Calculated properties

an O vacancy with added H near the interface of amorphous La2O3 on amorphous HfO2, 0.5 Å into the amorphous HfO2 from interface 1; HISS (remark: one site in one model; shallow levels aren't counted; the passivant doesn't stay bonded at the defect; includes a wider rearrangement of the stack); stable charge with the Fermi level at the VBM of amorphous La2O3 3 e; stable charge with the Fermi level at the CBM of amorphous La2O3 -1 e
(101) surface of α-cristobalite SiO2 with 4.9 Q³ silanols/nm², band of the bend of OH bonded to Si (the higher in wavenumber of 2 such; one mode per cell) at the reacting site before the step O-Ru(EtCp)* + N2H4 → O-Ru(NHNH2)* + EtCpH (earlier: Ru(EtCp)(dmpd) binds at O-H and loses dmpd as Hdmpd; dmpd = 2,4-dimethylpentadienyl), 1.6 nm² supercell; PBEsol (remark: not checked against measurements; another conformer than in r2SCAN+rVV10; rough, from few k-points); infrared intensity (per cell, summed over both in-plane directions) 20 km/mol
reactant complex of the gas-phase reaction MoCp2 + B(OH)(OSiH3)2 → MoH(OB(OSiH3)2)Cp2, triplet; second reactant: a molecular model of boron's hydroxyl; surface modeled: silica; PW6B95-D3(BJ)//ωB97X-D3(BJ) (remark: not checked against measurements); enthalpy at 298 K relative to the separated reactants -27.7 kJ/mol
amorphous In2O3, O atom (bonded to 4 In; 3.20 Å from the defect) at interstitial H (charge -1; as a hydroxyl; nearest metals In at 2.6 Å, In at 2.7 Å, In at 2.8 Å, In at 2.8 Å and In at 2.9 Å); LAK on r2SCAN geometries (remark: such values missed their lab check; a learned potential made the glass; metals trap two of the electrons, and in HSE06 such forms are almost never as stable as charge +1; includes a lasting rearrangement of the glass); quadrupole coupling C_Q of ¹⁷O 0.92 MHz
HfZrO4 [Pc], Y on Zr's site next to interstitial H, polar orthorhombic phase, Hf and Zr in alternate (001) planes, charge -2, atom: Hf with 1 H at 2.01 Å and 7 O at 2.02 to 2.26 Å, 2.0 Å from the defect; PBEsol ΔSCF on r2SCAN geometries (remark: such values missed their lab check, which had only other elements; the frozen core may make Hf's shifts 10 to 20% too large); core-level Hf 4f binding-energy shift (relative to the perfect crystal) -0.55 eV
N on O's site near the interface of amorphous HfO2 on amorphous In3GaZn2O8, 0.5 Å into the amorphous In3GaZn2O8 from interface 1, at a site bonded to 1 Ga + 1 Hf + 1 Zn; r2SCAN (remark: one site in one model; includes a wider rearrangement of the stack; not converged with the cell's size; the same calculation in HSE06 missed its lab check); effective correlation energy U (charge +2) -0.22 eV; effective correlation energy U (charge +1) -0.53 eV
reaction Ru(CH2CHCHCH2)(PhEt)* → Ru(PhEt)* + CH2CHCHCH2* on Ru(0001) precovered with 7.5 O per nm², 1.59 nm² cell, PhEt: ethylbenzene; RPBE//rev-vdW-DF2 (remark: the barrier may be far too high, as the path may not begin at the reactant's lowest pose; DFT didn't follow the whole path; the saddle is mainly another motion than the bond's breaking); energy of the transition state relative to the gas-phase reactant 2.63 eV; energy of the transition state less that on the clean surface, both relative to the gas 2.17 eV
nonpolar o-phase (Pbcn) ZrO2 (010) film with 6 layers of metal ions and vacuum on both sides, planes indexed using lattice constants 5.0, 5.6, 5.2 Å, after adsorption of 2 H2O on each face of the 26 Å² cell; PBEsol on r2SCAN+rVV10 geometries (remark: not checked against measurements); energy of the crystal that it was cut from relative to the bulk monoclinic (P21/c) phase 159.5 meV per cation
Hf0.5Zr0.5O2 with the monoclinic P21/c crystal structure, coherent with the (011) plane of the polar phase at +2% biaxial strain, in its own most stable orientation, one SQS supercell (Hf16Zr16O64); HSE06 on r2SCAN+rVV10 geometries (remark: not checked against measurements); highest filled level relative to the polar Pca21 film's (aligned at the anions) -0.14 eV; lowest empty level relative to the polar Pca21 film's (aligned at the anions) -0.16 eV
W on Ga's site near the interface of amorphous Al2O3 on amorphous InGa3Zn2O8, 6.4 Å into the amorphous InGa3Zn2O8 from interface 1; TASK (remark: one site in one model; the glass itself may hold the carrier; includes a wider rearrangement of the stack; an unsure charge correction); transition level above valence band of amorphous InGa3Zn2O8 (+3/+2) 2.01 eV
amorphous In-Ga-Zn oxide (In:Ga:Zn = 4:1:1), O atom (of a hydroxyl; neighbours In at 2.11 Å (which has 6 O), In at 2.29 Å (6 O), In at 2.38 Å (6 O); H at 0.980 Å; 0.98 Å from the defect) at interstitial H (charge +1; as a hydroxyl; nearest metals In at 2.4 Å, In at 2.6 Å, In at 2.7 Å, Ga at 2.8 Å and Ga at 2.8 Å), 1 eV broadening, energy scale calibrated to ZnO's measured peak; r2SCAN with half a core hole (remark: not checked against measurements; a learned potential made the glass; includes a lasting rearrangement of the glass); peak cross-section of the O K-edge absorption (1st of 2 peaks) 0.70 Mb; peak cross-section of the O K-edge absorption (2nd of 2 peaks) 1.52 Mb
single Ni adatom at a type-A step edge (square microfacet) of Pt(111); r2SCAN+rVV10 (remark: this method missed its lab check on barriers; the slab's magnetism may be an artefact); hopping barrier on the upper terrace 0.256 eV; hopping barrier along the step's foot 0.675 eV; barrier for descending the step by a hop, from its upper edge 0.505 eV; Ehrlich-Schwoebel barrier by a hop (descent saddle less terrace saddle) 0.247 eV; barrier for descending the step by exchange, from its upper edge 0.471 eV; Ehrlich-Schwoebel barrier by exchange (descent saddle less terrace saddle) 0.212 eV
bare Al(111), ordered monolayer of the phosphonic acid C4H11O3P (R-PO(OH)2 → RPO3H* + ½ H2, R = butyl); r2SCAN+rVV10 on rev-vdW-DF2 geometries (remark: not checked against measurements; a thicker slab binds a little more weakly; a small difference, which magnifies errors); reaction energy per added molecule (on going from 3.63 to 4.15 per nm², negative if favourable) -3.0 eV; reaction energy per added molecule (on going from 4.15 to 4.84 per nm², negative if favourable) -2.5 eV
Ti(CH3)Cl3* splitting into TiCl3* and CH3* on the (111) facet of C54-TiSi2, Si-terminated, with 3.7 N(CH3)2 per nm² preadsorbed, 1.36 nm² surface supercell; RPBE//rev-vdW-DF2 (remark: the barrier may be far too high, as the path may not begin at the reactant's lowest pose; any barrier to entering the layer is left out); energy of the transition state relative to the gas-phase reactant 1.09 eV
amorphous In-Ga oxide (In:Ga = 3:1), O atom (bonded to 3 In and 1 Ga; 3.68 Å from the defect) at interstitial H (charge +1; as a hydroxyl; nearest metals In at 2.5 Å, In at 2.7 Å, In at 2.9 Å, In at 3.0 Å and In at 3.1 Å); LAK on r2SCAN geometries (remark: such values missed their lab check; a learned potential made the glass); quadrupole coupling C_Q of ¹⁷O -1.83 MHz
GaAlAs2 (space group P-4m2) with 12.5% of the Al atoms replaced by Cd (1.4×10²¹ cm⁻³), ordered alloy host at its undoped r2SCAN lattice constants, with a periodic neutral impurity array; r2SCAN (remark: the same calculation in HSE06 missed its lab check); change from spin-orbit coupling in the optical effective mass (undoped host with as many holes in rigid bands) 19 %
cubic aluminum antimonide (AlSb) [F-43m], primary knock-on aluminum atom, 144-atom simulation box at 0 K, individual trajectory at recoil energy 7.57 eV, 4 bonded Sb neighbours, impulse along [0.34 0.92 -1] at 49° to the direction towards one of them, Al atom 4.2 Å forward along the recoil axis and 1.1 Å off it; r2SCAN molecular dynamics; kinetic energy of the struck atom (at 404.6 fs) 0.01 eV; kinetic energy of the struck atom (at 609.13 fs) 0.12 eV
GeSe2 (amorphous), one HF molecule, energetically preferred site in one glass model, centered 2.86 Å from the nearest atom of the unperturbed network, closest approach H–Se at 2.14 Å; r2SCAN+rVV10 (remark: not checked against measurements; a learned potential made the glass); solution energy (from the free gas, negative if bound) -0.61 eV; zero-point correction to the solution energy 0.05 eV
Al(CH3)2BrCl* → Al(CH3)2Cl* + Br* on the Al-terminated D0₂₃ ZrAl3(110) surface; RPBE//rev-vdW-DF2 (remark: DFT didn't follow the whole path); activation barrier from the adsorbed reactant 0.50 eV
MoOCl2 adsorbate on the silicon-terminated (110) face of Mo3Si already covered by 17.7 additional silicon atoms per square nanometer, 1.35 nm² surface supercell; RPBE//rev-vdW-DF2 (remark: the same calculation in rev-vdW-DF2 missed its lab check on clean surfaces; the search may have missed a lower arrangement of the layer); adsorption energy (negative if bound) -1.96 eV
In monomer at a close-packed step on Cu(100); r2SCAN+rVV10; energy at the step's foot relative to the terrace -0.402 eV
gaseous BMe2(Me-amd), name: (N,N'-dimethylacetamidinato)dimethylborane; G0W0@ωB97X-D3(BJ)//ωB97X-D3(BJ) (remark: not checked against measurements); binding energy of occupied level 18 (counted from the highest, with levels of like energy grouped) 21.0 eV; binding energy of occupied level 19 (counted from the highest, with levels of like energy grouped) 21.4 eV; binding energy of occupied level 20 (counted from the highest, with levels of like energy grouped) 21.8 eV; binding energy of occupied level 21 (counted from the highest, with levels of like energy grouped) 23.6 eV; binding energy of occupied level 22 (counted from the highest, with levels of like energy grouped) 24.3 eV; binding energy of occupied level 23 (counted from the highest, with levels of like energy grouped) 26.8 eV
4H-silicon carbide, C–P complex (CSi–PSi), 4H polytype, charge -1, C1 symmetry, local vibrational mode: the only one found about its light atoms, mainly a stretch of C-P; HSE06 at r2SCAN's lattice (remark: further local modes may be missing; may lie within the host's longitudinal optical band); harmonic wavenumber 1020 cm-1
otherwise clean Ge(001)-(2×1) surface, reaction SbH2* → SbH* + H* (decomposition of an adsorbed fragment; the group's H moves to a surface Ge atom that is bonded to its site, and its Sb atom bonds to a surface Ge atom that is bonded to its site) at neighbouring atoms of two dimers in one row (Ge-SbH2 and Ge-H), surface cell area 2.56 nm²; r2SCAN+rVV10 (remark: not checked against measurements); reaction energy (to the product, at the best site found) -0.65 eV
Mg on Ta's site in amorphous Ta40W35Si25, mean over sites; PBEsol on r2SCAN geometries (remark: not checked against measurements; a learned potential made the glass; only 2 sites gave a value); substitution energy (against bulk Mg and bulk Ta) 1.17 eV
InAs:Cl (F-43m, N_Cl = 5.6×10²⁰ cm⁻³, 3.12% of As sites), periodic array of neutral dopants, at the undoped r2SCAN+rVV10 lattice, site symmetry mm2, no spin-orbit coupling; TASK on r2SCAN geometries (remark: not checked against measurements; the host is distorted throughout the cell); shift on doping of the lowest level into which the conduction band edge splits -1.163 eV; spectral weight of the lowest level into which the conduction band edge splits 14 %; shift on doping of the second-lowest level into which the conduction band edge splits 0.235 eV; spectral weight of the second-lowest level into which the conduction band edge splits 73 %
third transition state in the aqueous cleavage of the Si-N bond of Si(OSi(OH)3)(OH)2-NHSiH3 (a cluster model of nitride with silica on it) by HO2⁻ (keeping its O-O bond), 3 further explicit waters, etchant at 1 mol/L, associative path; at this point: Si-N breaks; ωB97M-V/SMD//B3LYP-D4; Si-N Wiberg bond order (bond to the leaving group) 0.12; intrinsic atomic orbital charge on the central Si 1.91 e; intrinsic atomic orbital charge on the leaving N -1.00 e
clean Si(111)-2 × 2 bearing adatoms, band of the Si-C stretch of CH3 bonded to Si (mixed with the wag of SiH2 bonded to C and Si; one mode per cell) at the reacting site after the step SiH3CH3(g) → SiH2CH3* + H* (at an adatom and the nearest rest atom (bare Si and bare Si)), 1.5 nm² supercell; PBEsol (remark: not checked against measurements; the product may have lower forms); infrared intensity (per cell, field normal to the surface) 7.1 km/mol
cubic BN (F-43m) doped with O on 3.12% of the N sites (2.7×10²¹ cm⁻³), neutral dopants in a periodic supercell, undoped r2SCAN lattice parameters, without SOC; r2SCAN (remark: not checked against measurements); Fermi level above the conduction band edge (undoped host with as many electrons in jellium) 0.743 eV
HF attack on an AlCl2(H2O)-NHAl(OH)2(H2O) cluster representing AlN with Al–N bond rupture in aqueous medium, plus 3 explicit H2O, etchant conc. 1 M, route beginning with attachment of the incoming group to the metal; ωB97M-V/C-PCM//B3LYP-D4 (remark: this method missed its lab check; the metal has fewer neighbors than in many solids, so may react far more easily than its film; the metal may hold too few waters; ωB97M-V's barriers on metals are below measured ones; forms with a further bridge, which can be much lower, were left out); Gibbs energy barrier at 25 °C (largest rise from the reactants or any minimum reached first) 57.7 kJ/mol; log10 of the Eyring rate per bond in s⁻¹ (25 °C, 1 mol/L of etchant) 2.7
amorphous In-Ga-Zn-O (In:Ga:Zn = 1:3:2), O atom (neighbours Ga at 1.80 Å (which has 5 O), Zn at 2.00 Å (5 O), In at 2.12 Å (5 O); 3.04 Å from the defect) at an O vacancy (charge +2; the missing O was bonded to 2 Ga and 1 Zn; nearest metals Ga at 1.9 Å, Zn at 2.1 Å, Ga at 2.6 Å, Ga at 3.2 Å and Zn at 3.3 Å); r2SCAN with a full core hole (remark: such values missed their lab check; a learned potential made the glass); shift of the onset of the O K-edge absorption (relative to the same atom without the defect) -1.05 eV; shift of the centroid of the O K-edge absorption (relative to the same atom without the defect) 0.05 eV
gallium nitride (GaN), Pt in an interstitial position (Pt_i), charge +1, spin 1/2, about C1 symmetry, nucleus: N with 3 Ga at 1.90 to 2.05 Å and 1 Pt at 1.97 Å, 1.97 Å from the atom with the most spin; r2SCAN on HSE06 geometries; quadrupole coupling eQVzz/h of ¹⁴N -1.31 MHz; net spin on the atom (in its Voronoi cell) 0.241 electrons